DFT results

intermetallic TaNi<sub>2</sub> in Cmmm, cell parameters taken from TaRh<sub>2</sub>; r2SCAN; N(E) within ~0.2 eV of E<sub>F</sub> 1.304 states/eV per atom
stannite-type Cu<sub>2</sub>CdSiTe<sub>4</sub>; PET-OMat-S (machine-learned potential); cell volume per atom 29 Å^3/atom
SnGe<sub>2</sub>O<sub>6</sub> in Ima2; MS0; hole effective mass (harmonic mean over directions) 3.620 m0
CdZn<sub>2</sub>HgSeTe<sub>3</sub> in Cm, (001) biaxial strain, ε = +2%; BEEF-vdW; strain-induced change in total energy 3.225 meV/atom; direction-averaged in-plane stress σ<sub>ip</sub> (positive for tension) 0.830 GPa
Ba<sub>2</sub>NF in R-3m, at p = 8 GPa; r2SCAN (remark: doubtful); static dielectric constant ε<sub>0</sub> 63
AuS<sub>2</sub>Br in C222<sub>1</sub>; BEEF-vdW; cell volume per atom 30 Å^3/atom
CoAsO<sub>4</sub> in C2/m, (100) biaxial strain, ε = +1.2%; r2SCAN+rVV10; cell volume per atom 10 Å^3/atom
strontium calcium aluminum oxide (SrCaAl<sub>4</sub>O<sub>8</sub>) in Pm; PBE0; cell volume per atom 11 Å^3/atom
platinum(II) sulfide (PtS) in P4<sub>2</sub>/m, -3% strain applied along the [110] axis; r2SCAN; c 6.669 Å; density 11.08 g cm⁻³; mean nearest-neighbour distance 2.320 Å; min. S–1NN distance 2.297 Å; longest S–X distance (X = first-shell neighbor) 2.353 Å; strain averaged over the two transverse directions 1.013 % [experiment: unstrained PtS (P42/mmc): density = 10.04 g/cm³ (298 K)]
Be<sub>2</sub>Zn<sub>3</sub>S<sub>2</sub>Te<sub>3</sub> in R3m; PBEsol (remark: without LO-TO splitting); highest Γ-point phonon frequency 506 1/cm
cesium indium iodide (CsIn<sub>4</sub>I<sub>5</sub>) in I4/m; PBEsol; calculated minimum direct band gap 1.602 eV
yttrium germanide (YGe<sub>3</sub>) in Cmcm, (010) biaxial strain, ε = +2.4%; r2SCAN; cell volume per atom 21 Å^3/atom
cesium palladium hydride (Cs<sub>2</sub>PdH<sub>6</sub>) in Fm-3m; LDA (remark: doubtful); hole effective mass (harmonic mean over directions) 1.505 m0
manganese iron gold carbide (MnFeAuC) in P2/m; LDA (remark: doubtful: it includes the strain energy of another functional's geometry); formation energy per atom 0.0 eV atom⁻¹
hafnium zirconium titanium arsenide (HfZrTi<sub>2</sub>As<sub>2</sub>) in I4mm; HSE06; elastic stiffness constant C<sub>33</sub> 282.5 GPa; elastic stiffness constant C<sub>44</sub> 72.62 GPa; Poisson's ratio ν<sub>H</sub> in the Hill approximation 0.274; polycrystalline longitudinal sound velocity 5.606 km/s; polycrystalline shear wave velocity 3.126 km/s; θ<sub>D</sub>^el 400.4 K
calcium mercury zinc telluride (CaHgZn<sub>2</sub>Te<sub>4</sub>) in I-4; r2SCAN (remark: without LO-TO splitting); highest Γ-point phonon frequency 202 1/cm
InAlPSb in P222<sub>1</sub>; HSE06 (remark: without LO-TO splitting); highest Γ-point phonon frequency 373 1/cm
intermetallic MgZrZn<sub>2</sub> in Amm2; LDA; cell volume per atom 17 Å^3/atom
ordered NaBr<sub>0.5</sub>Cl<sub>0.5</sub> in P4/nmm, superlattice with a 4 + 4 repeat; HSE06; calculated electronic band gap 5.6 eV
cesium potassium zirconium fluoride (CsKZrF<sub>6</sub>) in P312; TASK; calculated minimum direct band gap 8.804 eV
Zn<sub>4</sub>SSe<sub>2</sub>Te in Pmm2; HISS; calculated electronic band gap 2.5 eV
K2Rb2SeSO6 in P3m1, No. 156; TASK; electron effective mass 2.74 m0
Cd<sub>3</sub>ZnSTe<sub>3</sub> in R3m; PET-OMAD-S (machine-learned potential); cell volume per atom 30 Å^3/atom
TiPtS<sub>2</sub>Se<sub>2</sub> in P-3m1, at p = 4.5 GPa; HSE06+D3(BJ); lowest ω<sub>opt</sub>(Γ) (< 0 if imaginary) 60.70 1/cm
intermetallic Ag<sub>2</sub>CuZn in C2/m; r2SCAN; cell volume per atom 15 Å^3/atom
AuNO3 in R-3c; optB88-vdW; calculated electronic band gap 0.4 eV
BiAsOS2 in Ima2; HSE06; calculated electronic band gap 1.1 eV
rubidium sodium cadmium fluoride (RbNaCdF<sub>6</sub>) in P312; PBEsol (remark: doubtful: a missing or small moment may come from starting with too little spin, or none); formation energy per atom -1.9 eV atom⁻¹
In4BAs5 in I-4; r2SCAN; cell volume per atom 25 Å^3/atom
La2Pt4ZnAg3 in C222; HSE06; calculated electronic band gap 0.0 eV
SrZnAsH in P3m1; r2SCAN; formation energy per atom -0.9 eV atom⁻¹
ZrTa2C in Cmmm, -1% biaxial strain in the (001) plane; optPBE-vdW; calculated electronic band gap 0.0 eV